Computed values

formula; symmetry; system; theory; remark; result
Mg5ZnSe5Te; P3, no. 143; -; PET-OMat-S (machine-learned potential); -; heat of formation -1.09 eV atom⁻¹
Cs2SnCl5Br; I4mm; -; DFT-PBEsol; -; heat of formation -1.58 eV atom⁻¹
Sr2LiAuP2; Pmm2, no. 25; -; DFT-PBEsol; -; incompressibility 57 GPa
Ir3Si; I4/mcm, no. 140; (110) biaxial strain, ε = -2%; OFR2; -; calculated band gap 0.00 eV
Cr5NiTe8; P2/m; -1.5% biaxial strain in the (001) plane; MACE-MPA-0 (machine-learned potential); -; "energy relative to the unstrained structure 2.737 meV per atom; mean biaxial stress (tension positive) -1.221 GPa"
CeIrSn3; I4mm, no. 107; lattice fixed to that of CeIrGe3; hybrid DFT (HSE06); -; calculated band gap 0.00 eV
CrRh3; Pm-3m, no. 221; under biaxial strain of +2% in the (001) plane, other dimensions fixed; DFT (LDA); -; total magnetic moment per atom 0.28 μ_B/atom
LaTiO3; Imma, no. 74; -; DFT-PBEsol; -; Debye temperature from elastic constants 413.3 K
YAg3Al2; Cmmm, no. 65; -; rSCAN; doubtful: it includes the strain energy of another functional's geometry; heat of formation -0.34 eV atom⁻¹
ZrSn3Se8; P-3m1; -; r2SCAN+D3(BJ); -; heat of formation -0.67 eV atom⁻¹
Lu2Pd5B4; Fmmm, no. 69; -; DFT-PBEsol; -; frequency of the lowest Γ-point optical mode (negative values denote imaginary frequencies) -52.50 cm⁻¹
Co5Ni4; I4/mmm, no. 139; -; DFT-PBEsol; -; "DOS within ~0.2 eV of EF 1.136 states/eV per atom; DOS spin polarization near EF -72.40 %; maximum site-projected spin moment 1.658 μB"
Cu8SnGe; P422, no. 89; under uniaxial strain of -0.5% in the [110] direction; r2SCAN+SOC; -; V/N 14.0 Å^3/atom
NbHf2Te3SSe2; Cm, no. 8; -; r2SCAN+D3(BJ); -; V/N 26.4 Å^3/atom
Sr3Y2MoO9; P-3m1, no. 164; -; DFT-PBEsol; -; electron effective mass 0.78 mₑ
Sr2BiSbO6; R-3, no. 148; -; DFT (r2SCAN); -; V/N 14.8 Å^3/atom
Ag4ZnCdO8; F-43m; -; v2-sregTM; doubtful: the cells may be in different spin or electronic states, so their differences needn't come from the stated change; calculated band gap 0.00 eV
BeCu2GeS4; Fmm2, no. 42; -; B3PW91; -; calculated band gap 2.02 eV
Ir5Al; P4/mmm, no. 123; lattice fixed to that of Au5Al; DFT (LDA); -; DOS within ~0.2 eV of EF 1.404 states/eV per atom
Na2TaNbO6; R3, no. 146; -; MACE-MPA-0 (machine-learned potential); -; V/N 12.4 Å^3/atom
Zr3SiO; Cmcm; -; SCAN+rVV10; -; DOS within ~0.2 eV of EF 0.324 states/eV per atom
La4CoAg2; C2/m, no. 12; under 6 GPa; HSEsol+SOC; -; calculated band gap 0.00 eV
Hf2V3Rh; R-3m, no. 166; under biaxial strain of +1% in the (0001) plane, other dimensions fixed; r2SCAN+SOC; -; "DOS within ~0.2 eV of EF 0.562 states/eV per atom; energy relative to the unstrained structure 3.655 meV per atom; mean biaxial stress (tension positive) 3.735 GPa"
TaAs; Cmcm, no. 63; -; hybrid DFT (HSE06); -; V/N 16.8 Å^3/atom